orthorhombic CaVO3; r2SCAN+U; mean on-site force constant Φii of Ca: 113 N/m; mean on-site force constant Φii of V: 338 N/m; mean on-site force constant Φii of O: 187 N/m
Ba2Ca2SbAsO [I4mm]; r2SCAN+rVV10; mean on-site force constant Φii of Ba: 66 N/m; mean on-site force constant Φii of Ca: 90 N/m; mean on-site force constant Φii of Sb: 83 N/m; mean on-site force constant Φii of As: 64 N/m; mean on-site force constant Φii of O: 85 N/m
Ba2Si3O8 [P2_1]; r²SCAN; mean on-site force constant Φii of Ba: 91 N/m; mean on-site force constant Φii of Si: 762 N/m; mean on-site force constant Φii of O: 326 N/m
Sn3IrS8 [C2/m]; r2SCAN+rVV10; mean on-site force constant Φii of Sn: 158 N/m; mean on-site force constant Φii of Ir: 283 N/m; mean on-site force constant Φii of S: 138 N/m
NiIrSbO6 [P4_2nm]; r2SCAN+U; mean on-site force constant Φii of Ni: 233 N/m; mean on-site force constant Φii of Ir: 715 N/m; mean on-site force constant Φii of Sb: 477 N/m; mean on-site force constant Φii of O: 257 N/m
Mg2ScCr3Se8 [R-3m]; r²SCAN; mean on-site force constant Φii of Mg: 95 N/m; mean on-site force constant Φii of Sc: 126 N/m; mean on-site force constant Φii of Cr: 154 N/m; mean on-site force constant Φii of Se: 123 N/m
BaCoRhO6 [P1]; r2SCAN+U; mean on-site force constant Φii of Ba: 78 N/m; mean on-site force constant Φii of Co: 474 N/m; mean on-site force constant Φii of Rh: 575 N/m; mean on-site force constant Φii of O: 206 N/m
MgGa2SnAs4 [I-42m]; r2SCAN+rVV10; mean on-site force constant Φii of Mg: 111 N/m; mean on-site force constant Φii of Ga: 136 N/m; mean on-site force constant Φii of Sn: 176 N/m; mean on-site force constant Φii of As: 158 N/m
Al5C3N [P6_3/mmc]; r²SCAN; mean on-site force constant Φii of Al: 267 N/m; mean on-site force constant Φii of C: 302 N/m; mean on-site force constant Φii of N: 308 N/m
KZn2(BO3)Br2 [R32]; r²SCAN; mean on-site force constant Φii of K: 27 N/m; mean on-site force constant Φii of Zn: 178 N/m; mean on-site force constant Φii of B: 632 N/m; mean on-site force constant Φii of O: 354 N/m; mean on-site force constant Φii of Br: 52 N/m
β-GeS2; r2SCAN+rVV10; mean on-site force constant Φii of Ge: 272 N/m; mean on-site force constant Φii of S: 156 N/m
Ag3VTe4 [P-43m]; r2SCAN+rVV10; mean on-site force constant Φii of Ag: 83 N/m; mean on-site force constant Φii of V: 176 N/m; mean on-site force constant Φii of Te: 124 N/m